Relaxed structures from a DFT study of S on O's site near the interface of amorphous SiO2 on monolayer MoS2

They can include metastable forms and reference structures, such as a clean host or a free molecule. Learned potentials proposed many of the starting structures, and made any amorphous part.

A periodic cell (H8Mo16O85S33Si41, charge +4), relaxed in r2SCAN+rVV10:
183
Lattice="12.6898 0 0 0 10.9897 0 0 0 22.2049" pbc="T T T"
S 11.968 2.75 1.639
S 10.371 5.497 1.643
S 8.783 8.243 1.644
S 10.372 10.985 1.644
S 0.866 -0.001 1.661
S 4.029 0.004 1.668
S 7.192 0.002 1.661
S 8.783 2.742 1.655
S 2.45 2.752 1.662
S 5.614 2.75 1.668
S 0.869 5.504 1.652
S 4.03 5.5 1.673
S 7.194 5.486 1.664
S 2.455 8.244 1.679
S 11.965 8.243 1.651
S 5.609 8.25 1.659
Mo 0.854 1.835 3.206
Mo 4.033 1.839 3.221
Mo 7.197 1.829 3.216
Mo 10.385 1.832 3.197
Mo 2.443 4.576 3.217
Mo 5.611 4.58 3.222
Mo 8.792 4.572 3.204
Mo 11.959 4.592 3.192
Mo 0.853 7.329 3.208
Mo 4.041 7.334 3.228
Mo 7.197 7.324 3.198
Mo 10.373 7.331 3.197
Mo 2.449 10.074 3.225
Mo 5.611 10.082 3.222
Mo 8.784 10.063 3.202
Mo 11.957 10.077 3.202
S 11.962 2.762 4.725
S 10.374 5.497 4.746
S 8.784 8.237 4.741
S 10.368 10.988 4.733
S 0.85 0.009 4.763
S 4.029 0.009 4.774
S 7.207 0.001 4.766
S 2.438 2.749 4.77
S 5.619 2.748 4.776
S 8.8 2.743 4.759
S 0.85 5.497 4.761
S 4.028 5.494 4.776
S 7.211 5.495 4.76
S 2.44 8.245 4.774
S 5.63 8.245 4.765
S 11.955 8.244 4.755
O 11.083 1.44 7.121
O 4.503 9.38 7.446
O 9.554 9.03 7.532
H 10.738 0.667 7.583
O 10.981 4.045 7.622
H 10.138 8.252 7.614
H 4.194 8.519 7.746
O 11.143 6.727 7.803
O 0.62 2.776 7.85
O 7.104 9.819 7.887
Si 11.683 2.646 8.045
H 12.019 7.084 7.991
Si 5.597 10.086 8.444
O 5.236 0.668 8.506
Si 10.85 5.327 8.632
Si 8.345 9.064 8.63
O 3.09 2.176 8.734
Si 1.552 2.374 9.148
O 7.948 7.575 9.105
O 9.331 5.362 9.151
Si 4.538 1.825 9.401
O 5.511 3.104 9.37
O 6.627 5.384 9.434
O 11.395 2.317 9.611
O 0.915 0.967 9.708
O 12.016 5.178 9.727
Si 8.024 6.116 9.773
O 5.565 9.429 9.909
O 8.773 9.889 9.934
Si 5.542 4.477 10.221
O 4.056 5.097 10.196
O 1.336 3.51 10.295
O 1.675 6.108 10.346
O 11.2 10.801 10.336
Si 12.147 1.12 10.434
O 3.796 7.635 10.518
Si 0.62 4.918 10.662
Si 3.173 6.219 10.944
Si 9.69 10.715 10.945
O 4.355 1.478 10.968
O 9.092 1.237 11.06
Si 4.536 8.945 11.053
O 3.409 10.08 11.295
O 8.136 6.049 11.384
O 5.891 4.33 11.803
O 12.434 1.517 11.976
O 10.582 5.926 11.98
Si 3.716 0.484 12.073
O 9.135 3.635 12.165
O 0.239 5.027 12.245
Si 8.601 2.114 12.33
O 6.973 2.105 12.391
Si 9.157 5.255 12.352
O 5.411 8.711 12.396
O 9.687 10.046 12.425
O 0.667 10.108 12.488
O 2.352 1.138 12.633
O 3.143 6.053 12.559
O 12.492 7.621 12.746
Si 0.816 0.692 12.873
Si 11.906 6.123 12.892
Si 6.061 3.289 13.018
O 4.798 0.12 13.232
Si 0.647 8.803 13.439
Si 5.759 9.831 13.531
O 7.304 10.271 13.516
O 4.641 2.813 13.643
O 2.187 8.294 13.64
O 9.071 1.273 13.658
Si 8.865 10.633 13.71
O 8.892 5.565 13.909
Si 2.784 6.815 13.939
O 6.884 3.89 14.292
O 0.432 0.901 14.427
O 11.442 5.935 14.439
O 1.607 6.064 14.805
O 4.142 6.874 14.831
O 0.006 9.303 14.867
O 5.449 9.196 14.975
Si 9.942 5.974 15.065
O 9.444 10.004 15.073
Si 4.061 2.872 15.158
O 2.862 3.92 15.222
O 3.51 1.435 15.633
O 9.376 7.395 15.584
Si 0.304 10.741 15.559
Si 4.812 7.968 15.808
Si 6.78 3.59 15.879
Si 1.889 4.963 15.95
O 5.209 3.37 16.202
Si 9.301 8.873 16.214
O 7.592 2.225 16.273
O 9.957 4.917 16.293
O 1.704 10.627 16.356
O 11.902 0.306 16.603
O 0.647 4.071 16.565
O 7.398 4.77 16.82
O 5.98 7.384 16.795
O 3.666 8.593 16.771
Si 2.714 0.781 16.866
O 7.917 9.138 17.038
O 2.568 5.683 17.245
O 10.591 8.923 17.198
O 9.517 0.851 17.516
Si 8.89 4.744 17.491
O 1.84 1.917 17.641
Si 8.304 1.905 17.696
O 3.747 0.078 17.884
Si 11.056 0.65 17.902
Si 0.889 3.181 17.904
Si 6.727 8.375 17.861
Si 3.921 9.466 18.106
O 9.018 3.29 18.218
O 5.513 9.292 18.496
H 6.548 0.817 18.599
O 9.189 5.864 18.593
O 0.06 8.455 18.726
Si 11.201 8.936 18.69
O 7.258 1.426 18.827
S 11.748 2.502 18.853
Si 2.469 5.445 18.854
H 4.611 4.86 18.951
O 1.543 4.105 19.058
O 7.477 7.704 19.132
O 11.217 10.537 19.085
O 2.759 9.019 19.152
O 3.944 5.289 19.497
O 1.727 6.641 19.638
Si 8.902 7.085 19.605
O 10.181 8.095 19.637
Si 1.418 8.22 19.613
O 8.751 6.566 21.143
O 1.08 8.682 21.15
H 7.988 5.996 21.278
H 0.961 9.63 21.254

A periodic cell (H8Mo16O85S33Si41, charge +1, net moment 1 μB), relaxed in r2SCAN+rVV10:
183
Lattice="12.6898 0 0 0 10.9897 0 0 0 22.2049" pbc="T T T"
S 2.53 2.713 1.579
S 5.697 2.708 1.582
S 8.869 2.699 1.568
S 12.049 2.704 1.563
S 7.274 5.443 1.583
S 0.949 5.46 1.575
S 4.114 5.456 1.589
S 10.457 5.45 1.564
S 2.542 8.202 1.612
S 5.694 8.203 1.581
S 8.869 8.203 1.57
S 12.043 8.195 1.578
S 0.947 10.948 1.58
S 7.276 10.948 1.577
S 10.458 10.939 1.564
S 4.11 10.951 1.585
Mo 0.942 1.793 3.127
Mo 4.112 1.795 3.134
Mo 7.286 1.789 3.13
Mo 10.459 1.784 3.117
Mo 2.526 4.54 3.138
Mo 5.695 4.533 3.14
Mo 8.874 4.53 3.121
Mo 12.044 4.54 3.115
Mo 0.937 7.284 3.136
Mo 4.122 7.282 3.148
Mo 7.288 7.284 3.121
Mo 10.452 7.28 3.12
Mo 2.528 10.042 3.147
Mo 5.696 10.035 3.139
Mo 8.867 10.027 3.121
Mo 12.044 10.029 3.123
S 2.524 2.706 4.689
S 5.702 2.702 4.691
S 8.881 2.7 4.677
S 12.042 2.715 4.654
S 4.114 5.448 4.699
S 10.456 5.449 4.667
S 0.931 5.451 4.686
S 7.293 5.45 4.68
S 2.526 8.202 4.696
S 5.715 8.199 4.686
S 8.868 8.194 4.671
S 12.035 8.199 4.681
S 7.289 10.948 4.683
S 10.451 10.939 4.657
S 0.931 10.956 4.688
S 4.115 10.961 4.691
O 11.028 1.429 7.147
H 4.513 8.48 7.43
O 4.514 9.44 7.466
H 10.72 0.612 7.555
H 11.948 6.937 7.627
O 10.925 4.023 7.665
H 10.131 8.33 7.652
O 9.583 9.135 7.657
O 11.026 6.713 7.788
O 0.565 2.772 7.895
O 7.112 9.889 7.988
Si 11.627 2.621 8.064
Si 5.583 10.12 8.486
O 5.181 0.689 8.576
Si 10.792 5.324 8.636
Si 8.345 9.104 8.703
O 3.038 2.21 8.785
O 7.924 7.595 9.103
Si 1.496 2.394 9.186
O 9.281 5.364 9.185
Si 4.483 1.854 9.447
O 5.458 3.132 9.409
O 6.569 5.422 9.445
O 11.352 2.308 9.644
O 11.961 5.205 9.74
O 0.885 0.983 9.769
Si 7.978 6.14 9.778
O 5.532 9.451 9.952
O 8.73 9.853 10.072
Si 5.492 4.514 10.241
O 4.002 5.129 10.223
O 1.277 3.537 10.33
O 1.62 6.134 10.383
O 11.176 10.794 10.396
Si 12.107 1.126 10.476
O 3.744 7.662 10.565
Si 0.556 4.947 10.684
O 4.288 1.515 11.015
Si 3.118 6.246 10.977
Si 9.672 10.718 11.022
O 9.086 1.247 11.106
Si 4.492 8.972 11.081
O 3.364 10.106 11.33
O 8.079 6.079 11.391
O 5.85 4.375 11.818
O 12.387 1.531 12.019
O 10.521 5.969 12
Si 3.667 0.507 12.115
O 9.09 3.663 12.176
O 6.931 2.122 12.347
O 0.174 5.057 12.268
Si 8.557 2.139 12.352
Si 9.099 5.287 12.361
O 5.363 8.73 12.43
O 0.613 10.122 12.546
O 9.688 10.089 12.519
O 3.091 6.08 12.593
O 2.299 1.143 12.691
O 12.434 7.644 12.812
Si 0.759 0.707 12.929
Si 11.838 6.144 12.924
Si 6.022 3.292 12.998
O 4.758 0.133 13.26
Si 0.589 8.824 13.508
O 7.267 10.297 13.527
O 4.596 2.812 13.601
Si 5.724 9.85 13.559
O 9.007 1.322 13.7
O 2.13 8.314 13.696
Si 8.819 10.685 13.769
O 8.814 5.6 13.911
Si 2.738 6.835 13.981
O 6.842 3.87 14.28
O 0.357 0.924 14.474
O 11.361 5.936 14.463
O 1.578 6.072 14.845
O 4.112 6.911 14.849
O 12.643 9.336 14.93
O 5.433 9.212 15.006
Si 3.996 2.861 15.11
O 2.754 3.86 15.126
Si 9.854 5.994 15.082
O 9.365 10.057 15.142
O 3.515 1.402 15.585
O 9.311 7.434 15.572
Si 0.244 10.779 15.631
Si 4.774 7.995 15.844
Si 6.702 3.617 15.874
Si 1.873 4.922 15.95
O 5.118 3.414 16.153
O 7.506 2.267 16.319
O 9.842 4.92 16.292
Si 9.253 8.892 16.256
O 1.674 10.665 16.371
O 0.621 4.127 16.627
O 11.862 0.33 16.685
Si 2.696 0.828 16.85
O 7.288 4.842 16.767
O 5.926 7.413 16.848
O 3.622 8.627 16.791
O 7.872 9.143 17.095
O 2.694 5.595 17.184
O 10.544 8.919 17.218
O 9.515 1.007 17.541
Si 8.761 4.796 17.492
O 1.875 2.002 17.581
Si 8.239 1.97 17.748
O 3.731 0.124 17.868
Si 6.672 8.404 17.92
Si 11.052 0.794 17.996
Si 0.862 3.198 17.966
Si 3.871 9.52 18.121
O 8.799 3.398 18.3
O 9.079 5.991 18.505
O 5.461 9.342 18.519
H 6.568 0.705 18.597
Si 11.114 9.019 18.726
O 7.205 1.383 18.841
Si 2.506 5.468 18.801
O 12.665 8.539 18.753
S 11.794 2.56 18.928
H 4.648 4.942 19.044
O 1.618 4.127 19.066
O 11.084 10.599 19.116
O 7.388 7.76 19.22
O 2.71 9.092 19.165
O 1.696 6.701 19.431
O 3.962 5.426 19.511
Si 8.837 7.127 19.621
Si 1.357 8.269 19.574
O 10.097 8.153 19.658
O 8.755 6.518 21.119
O 0.994 8.683 21.1
H 8.009 5.943 21.312
H 1.745 8.762 21.696

A periodic cell (H8Mo16O85S33Si41), relaxed in r2SCAN+rVV10:
183
Lattice="12.6898 0 0 0 10.9897 0 0 0 22.2049" pbc="T T T"
S 8.775 2.706 1.545
S 11.949 2.711 1.543
S 10.364 5.458 1.547
S 10.361 10.947 1.546
S 2.429 2.718 1.552
S 5.601 2.712 1.552
S 0.848 5.466 1.553
S 4.013 5.458 1.56
S 7.183 5.452 1.555
S 2.439 8.206 1.59
S 5.6 8.206 1.557
S 8.776 8.213 1.551
S 11.941 8.202 1.56
S 0.843 10.953 1.556
S 4.011 10.955 1.556
S 7.182 10.953 1.551
Mo 0.845 1.798 3.107
Mo 4.016 1.799 3.107
Mo 7.19 1.795 3.107
Mo 10.362 1.792 3.101
Mo 2.429 4.544 3.117
Mo 5.599 4.539 3.113
Mo 8.779 4.536 3.102
Mo 11.948 4.546 3.1
Mo 0.839 7.289 3.12
Mo 4.022 7.283 3.122
Mo 7.195 7.289 3.103
Mo 10.355 7.288 3.108
Mo 2.429 10.048 3.123
Mo 5.599 10.043 3.113
Mo 8.77 10.035 3.106
Mo 11.945 10.037 3.11
S 11.947 2.721 4.643
S 2.429 2.71 4.669
S 5.604 2.708 4.668
S 8.78 2.707 4.663
S 0.835 5.456 4.673
S 4.018 5.452 4.676
S 7.195 5.454 4.661
S 10.357 5.453 4.656
S 2.43 8.208 4.677
S 5.615 8.202 4.659
S 8.77 8.203 4.664
S 11.938 8.205 4.672
S 10.35 10.948 4.65
S 0.835 10.962 4.674
S 4.015 10.969 4.669
S 7.188 10.957 4.667
H 4.882 8.703 6.944
O 11.046 1.39 7.178
H 11.785 6.726 7.19
O 4.604 9.474 7.449
H 10.806 0.533 7.546
O 10.958 3.984 7.682
H 10.213 8.351 7.676
O 9.684 9.166 7.73
O 11.006 6.668 7.754
O 0.6 2.735 7.913
O 7.19 9.896 8.025
Si 11.66 2.581 8.072
Si 5.652 10.121 8.493
O 5.242 0.685 8.65
Si 10.822 5.296 8.628
Si 8.418 9.105 8.734
O 3.081 2.199 8.819
O 7.997 7.589 9.11
Si 1.535 2.38 9.202
O 9.328 5.34 9.231
O 5.496 3.142 9.436
Si 4.528 1.858 9.482
O 6.609 5.432 9.465
O 11.396 2.29 9.665
O 11.988 5.198 9.743
O 0.935 0.971 9.809
Si 8.026 6.137 9.789
O 5.572 9.431 9.953
O 8.77 9.83 10.131
O 4.04 5.141 10.248
O 1.311 3.534 10.338
Si 5.529 4.527 10.258
O 1.649 6.13 10.404
O 11.223 10.781 10.435
Si 12.152 1.117 10.5
O 3.755 7.672 10.614
Si 0.583 4.941 10.682
Si 3.144 6.247 10.998
O 9.132 1.241 11.133
O 4.331 1.547 11.06
Si 4.532 8.979 11.085
Si 9.72 10.711 11.055
O 3.418 10.127 11.34
O 8.11 6.086 11.408
O 5.886 4.383 11.839
O 12.428 1.527 12.046
O 10.554 5.983 12.01
Si 3.713 0.519 12.139
O 9.13 3.667 12.189
O 0.2 5.049 12.271
O 6.971 2.126 12.357
Si 8.598 2.144 12.366
Si 9.134 5.293 12.368
O 5.405 8.739 12.438
O 3.115 6.065 12.617
O 0.664 10.119 12.568
O 9.74 10.098 12.56
O 2.343 1.143 12.725
O 12.482 7.641 12.824
Si 11.876 6.144 12.927
Si 0.802 0.706 12.951
Si 6.061 3.294 13.009
O 4.797 0.135 13.29
Si 0.633 8.819 13.526
O 7.307 10.306 13.542
O 4.638 2.812 13.622
Si 5.765 9.851 13.573
O 9.04 1.334 13.724
O 2.172 8.306 13.724
Si 8.856 10.696 13.795
O 8.85 5.602 13.919
Si 2.777 6.826 14.003
O 6.884 3.865 14.294
O 0.394 0.919 14.495
O 11.4 5.941 14.468
O 1.622 6.066 14.879
O 4.156 6.903 14.864
O 12.679 9.33 14.946
O 5.484 9.2 15.017
Si 4.041 2.854 15.132
Si 9.893 6 15.086
O 2.8 3.855 15.153
O 9.389 10.072 15.174
O 3.558 1.395 15.606
O 9.347 7.442 15.572
Si 0.283 10.772 15.65
Si 6.749 3.61 15.888
Si 4.82 7.988 15.858
Si 1.921 4.916 15.982
O 5.167 3.4 16.173
O 7.56 2.264 16.333
O 9.884 4.923 16.293
Si 9.284 8.892 16.274
O 1.716 10.655 16.384
O 11.902 0.326 16.704
O 0.666 4.12 16.653
O 7.332 4.838 16.775
O 3.666 8.624 16.799
Si 2.737 0.817 16.867
O 5.967 7.403 16.865
O 7.904 9.135 17.115
O 2.746 5.581 17.216
O 10.578 8.92 17.227
Si 8.806 4.801 17.498
O 9.559 1.002 17.568
O 1.914 1.99 17.596
Si 8.289 1.975 17.768
O 3.771 0.112 17.885
Si 6.708 8.391 17.944
Si 11.097 0.785 18.02
Si 0.905 3.187 17.991
Si 3.906 9.506 18.139
O 8.854 3.404 18.306
O 9.122 6.007 18.492
O 5.495 9.328 18.538
H 6.639 0.695 18.645
O 0.02 8.528 18.719
Si 11.158 9.005 18.734
Si 2.548 5.458 18.834
O 7.246 1.408 18.861
S 11.839 2.55 18.953
O 1.668 4.11 19.089
O 11.132 10.584 19.131
H 4.667 4.861 19.174
O 7.426 7.751 19.242
O 2.739 9.075 19.169
O 1.728 6.692 19.443
O 3.995 5.429 19.558
Si 8.877 7.116 19.64
Si 1.38 8.259 19.581
O 10.143 8.139 19.661
O 8.812 6.486 21.118
O 0.962 8.685 21.077
H 8.01 6.047 21.416
H 1.631 8.624 21.771

A periodic cell (H8Mo16O85S33Si41, charge +2), relaxed in r2SCAN+rVV10:
183
Lattice="12.6898 0 0 0 10.9897 0 0 0 22.2049" pbc="T T T"
S 2.54 2.7 1.571
S 5.708 2.696 1.58
S 8.877 2.69 1.568
S 12.056 2.694 1.557
S 0.959 5.448 1.565
S 4.124 5.446 1.583
S 7.284 5.435 1.583
S 10.462 5.441 1.561
S 2.549 8.188 1.587
S 5.704 8.193 1.576
S 8.876 8.194 1.569
S 12.052 8.184 1.571
S 0.956 10.936 1.573
S 4.122 10.939 1.576
S 7.287 10.939 1.576
S 10.464 10.931 1.56
Mo 0.95 1.784 3.115
Mo 4.12 1.782 3.126
Mo 7.296 1.779 3.127
Mo 10.469 1.775 3.112
Mo 2.534 4.528 3.125
Mo 5.703 4.523 3.134
Mo 8.882 4.521 3.118
Mo 12.052 4.531 3.105
Mo 0.951 7.277 3.119
Mo 4.125 7.276 3.137
Mo 7.296 7.275 3.117
Mo 10.459 7.271 3.113
Mo 2.539 10.021 3.129
Mo 5.704 10.025 3.131
Mo 8.876 10.019 3.119
Mo 12.051 10.019 3.114
S 12.054 2.705 4.641
S 2.532 2.696 4.675
S 5.708 2.691 4.681
S 8.892 2.69 4.671
S 0.943 5.443 4.668
S 4.119 5.439 4.685
S 7.3 5.441 4.673
S 10.468 5.44 4.659
S 2.534 8.192 4.682
S 5.718 8.191 4.676
S 8.878 8.185 4.662
S 12.048 8.188 4.666
S 0.944 10.943 4.668
S 4.12 10.946 4.676
S 7.297 10.937 4.676
S 10.464 10.932 4.651
O 11.056 1.461 7.123
O 4.51 9.442 7.442
H 10.712 0.669 7.551
H 10.119 8.309 7.641
H 4.351 8.505 7.589
O 9.551 9.1 7.6
O 10.945 4.053 7.659
O 11.081 6.738 7.821
O 0.586 2.795 7.888
H 11.99 7.05 7.89
O 7.101 9.884 7.959
Si 11.648 2.651 8.061
Si 5.578 10.125 8.473
O 5.195 0.699 8.562
Si 10.809 5.341 8.654
Si 8.335 9.102 8.68
O 3.054 2.217 8.781
O 7.921 7.601 9.11
Si 1.513 2.402 9.185
O 9.289 5.378 9.176
Si 4.499 1.86 9.449
O 5.473 3.138 9.416
O 6.581 5.424 9.46
O 11.362 2.318 9.631
O 0.891 0.989 9.749
O 11.972 5.203 9.757
Si 7.987 6.147 9.79
O 5.521 9.441 9.927
O 8.744 9.877 10.024
O 4.015 5.128 10.241
O 1.288 3.535 10.335
Si 5.506 4.515 10.26
O 1.632 6.131 10.389
O 11.18 10.806 10.375
Si 12.116 1.133 10.465
O 3.748 7.661 10.572
Si 0.571 4.944 10.7
O 4.307 1.514 11.014
Si 3.128 6.244 10.992
Si 9.674 10.73 11
O 9.084 1.256 11.095
Si 4.498 8.974 11.08
O 3.375 10.11 11.329
O 8.101 6.086 11.4
O 5.866 4.377 11.836
O 12.399 1.532 12.008
O 10.541 5.97 12.011
Si 3.679 0.511 12.115
O 9.1 3.667 12.176
O 0.193 5.055 12.282
O 6.94 2.125 12.369
Si 8.567 2.143 12.352
Si 9.117 5.289 12.371
O 5.385 8.743 12.417
O 0.627 10.126 12.545
O 9.686 10.085 12.489
O 3.093 6.08 12.607
O 2.311 1.153 12.68
O 12.456 7.645 12.82
Si 0.772 0.712 12.921
Si 11.857 6.147 12.935
Si 6.037 3.298 13.022
O 4.766 0.139 13.265
Si 0.609 8.83 13.511
O 7.282 10.309 13.524
O 4.607 2.837 13.634
Si 5.74 9.86 13.554
O 9.036 1.319 13.69
O 2.15 8.321 13.702
Si 8.838 10.684 13.753
O 8.836 5.597 13.923
Si 2.749 6.84 13.995
O 6.866 3.869 14.302
O 0.377 0.934 14.469
O 11.384 5.941 14.475
O 1.587 6.092 14.873
O 4.126 6.907 14.86
O 12.665 9.346 14.934
O 5.456 9.21 14.997
Si 9.878 5.992 15.092
O 9.394 10.05 15.121
Si 4.024 2.885 15.15
O 2.819 3.926 15.219
O 3.498 1.433 15.604
O 9.331 7.428 15.593
Si 0.261 10.792 15.626
Si 4.798 7.999 15.839
Si 6.744 3.603 15.895
Si 1.885 4.97 16.003
O 5.168 3.383 16.196
Si 9.273 8.898 16.247
O 7.562 2.257 16.331
O 9.876 4.92 16.307
O 1.676 10.686 16.397
O 11.868 0.352 16.672
O 0.643 4.13 16.656
O 7.324 4.826 16.797
O 5.951 7.419 16.846
O 3.647 8.64 16.782
Si 2.706 0.841 16.873
O 7.893 9.16 17.085
O 10.567 8.938 17.214
O 2.632 5.685 17.265
Si 8.801 4.784 17.508
O 9.528 0.966 17.605
O 1.897 2.004 17.644
Si 8.267 1.962 17.771
O 3.751 0.13 17.878
Si 6.697 8.415 17.911
Si 11.076 0.766 18.003
Si 0.889 3.211 17.992
Si 3.894 9.523 18.115
O 8.861 3.381 18.312
O 9.116 5.967 18.538
O 5.481 9.34 18.523
H 6.547 0.76 18.602
O 0.024 8.498 18.733
Si 11.164 8.993 18.708
O 7.212 1.405 18.861
S 11.804 2.55 18.949
Si 2.498 5.488 18.879
H 4.645 4.952 19.017
O 1.602 4.145 19.115
O 2.721 9.089 19.15
O 11.181 10.574 19.127
O 7.43 7.771 19.205
O 3.973 5.394 19.543
O 1.727 6.7 19.613
Si 8.871 7.133 19.617
Si 1.389 8.271 19.607
O 10.145 8.145 19.657
O 8.767 6.547 21.132
O 1.057 8.717 21.147
H 8.044 5.929 21.272
H 0.836 9.647 21.255

A periodic cell (H8Mo16O85S33Si41, charge +3, net moment 1 μB), relaxed in r2SCAN+rVV10:
183
Lattice="12.6898 0 0 0 10.9897 0 0 0 22.2049" pbc="T T T"
S 12.016 2.716 1.642
S 10.419 5.463 1.642
S 8.831 8.213 1.645
S 10.422 10.952 1.641
S 2.498 2.725 1.663
S 5.66 2.719 1.669
S 8.832 2.711 1.651
S 0.917 5.472 1.656
S 4.079 5.47 1.674
S 7.239 5.455 1.665
S 2.506 8.213 1.686
S 5.656 8.217 1.663
S 12.013 8.209 1.653
S 0.915 10.96 1.663
S 4.076 10.963 1.671
S 7.238 10.961 1.661
Mo 0.908 1.806 3.206
Mo 4.076 1.807 3.22
Mo 7.251 1.802 3.212
Mo 10.425 1.795 3.193
Mo 5.659 4.546 3.222
Mo 8.838 4.542 3.2
Mo 2.491 4.552 3.218
Mo 12.008 4.556 3.19
Mo 0.904 7.299 3.21
Mo 4.083 7.298 3.229
Mo 7.251 7.297 3.198
Mo 10.417 7.294 3.193
Mo 2.494 10.049 3.228
Mo 5.66 10.047 3.221
Mo 8.831 10.039 3.197
Mo 12.007 10.043 3.199
S 12.007 2.728 4.719
S 10.421 5.464 4.738
S 8.834 8.206 4.738
S 10.416 10.952 4.727
S 2.487 2.72 4.769
S 5.668 2.715 4.771
S 8.85 2.713 4.753
S 0.896 5.465 4.759
S 4.078 5.462 4.777
S 7.259 5.463 4.756
S 2.489 8.214 4.774
S 5.679 8.212 4.762
S 12 8.212 4.75
S 0.895 10.968 4.762
S 4.079 10.97 4.771
S 7.257 10.96 4.759
O 11.051 1.437 7.138
O 4.504 9.388 7.47
H 10.711 0.655 7.588
O 10.954 4.044 7.63
H 10.137 8.296 7.633
O 9.567 9.086 7.586
H 4.296 8.475 7.692
O 11.1 6.731 7.793
O 0.591 2.778 7.86
H 12.002 7.055 7.896
O 7.106 9.854 7.925
Si 11.653 2.644 8.048
O 5.208 0.679 8.518
Si 5.591 10.102 8.461
Si 10.824 5.333 8.626
O 3.064 2.189 8.743
Si 8.343 9.087 8.659
O 7.935 7.587 9.096
Si 1.526 2.386 9.153
O 9.309 5.368 9.158
Si 4.514 1.839 9.406
O 5.487 3.118 9.372
O 6.603 5.4 9.428
O 11.371 2.328 9.621
O 0.894 0.981 9.726
O 11.996 5.195 9.72
Si 8.002 6.13 9.767
O 5.56 9.454 9.932
O 8.747 9.876 9.995
Si 5.52 4.494 10.216
O 4.033 5.116 10.181
O 1.316 3.528 10.297
O 1.654 6.128 10.341
Si 12.121 1.133 10.443
O 11.182 10.809 10.355
O 3.781 7.654 10.519
Si 0.598 4.936 10.656
Si 3.154 6.236 10.931
O 4.33 1.496 10.974
Si 9.676 10.722 10.975
O 9.084 1.246 11.081
Si 4.518 8.963 11.059
O 3.387 10.094 11.303
O 8.105 6.063 11.38
O 5.858 4.353 11.8
O 12.411 1.538 11.984
O 10.553 5.945 11.971
Si 3.697 0.499 12.076
O 9.111 3.651 12.174
O 0.219 5.049 12.239
Si 8.577 2.129 12.342
Si 9.129 5.273 12.345
O 6.951 2.116 12.378
O 5.383 8.723 12.41
O 3.125 6.07 12.549
O 0.643 10.127 12.487
O 9.686 10.068 12.463
O 2.333 1.152 12.643
O 12.465 7.64 12.733
Si 0.795 0.711 12.873
Si 11.876 6.14 12.875
Si 6.042 3.298 13
O 4.776 0.134 13.237
Si 0.619 8.817 13.429
Si 5.739 9.849 13.536
O 7.285 10.285 13.523
O 4.622 2.818 13.63
O 2.159 8.31 13.635
O 9.047 1.299 13.678
Si 8.843 10.664 13.728
O 8.863 5.596 13.9
Si 2.762 6.833 13.925
O 6.857 3.903 14.281
O 0.41 0.916 14.428
O 11.417 5.96 14.427
O 1.587 6.076 14.789
O 4.116 6.895 14.824
O 12.669 9.315 14.861
Si 9.915 6 15.05
O 5.429 9.215 14.984
Si 4.035 2.876 15.138
O 9.407 10.034 15.1
O 2.812 3.898 15.186
O 3.508 1.435 15.631
O 9.356 7.416 15.588
Si 0.283 10.75 15.551
Si 4.784 7.985 15.805
Si 6.744 3.614 15.866
Si 1.868 4.962 15.917
O 5.169 3.406 16.185
Si 9.273 8.887 16.225
O 7.546 2.245 16.279
O 9.933 4.936 16.276
O 1.683 10.633 16.346
O 0.611 4.095 16.548
O 11.883 0.319 16.6
O 7.369 4.789 16.809
O 5.945 7.392 16.797
O 3.636 8.604 16.772
Si 2.694 0.789 16.853
O 7.89 9.139 17.059
O 2.573 5.658 17.209
O 10.561 8.955 17.211
O 9.484 0.873 17.497
Si 8.864 4.767 17.47
O 1.803 1.922 17.621
Si 8.275 1.935 17.692
O 3.716 0.09 17.884
Si 11.012 0.633 17.885
Si 0.883 3.203 17.873
Si 6.693 8.376 17.868
Si 3.894 9.479 18.106
O 9.016 3.311 18.194
O 5.484 9.304 18.497
H 6.558 0.825 18.639
O 9.164 5.89 18.569
Si 11.155 8.953 18.712
O 7.251 1.461 18.842
S 11.708 2.524 18.832
Si 2.458 5.455 18.82
O 0.003 8.448 18.753
H 4.601 4.883 18.937
O 1.53 4.112 19.036
O 7.424 7.693 19.142
O 11.181 10.56 19.092
O 2.738 9.032 19.158
O 3.927 5.308 19.475
O 1.698 6.656 19.566
Si 8.858 7.086 19.609
O 10.12 8.119 19.642
Si 1.385 8.238 19.603
O 8.731 6.547 21.135
O 1.04 8.746 21.114
H 7.958 6.004 21.313
H 1.73 9.287 21.506
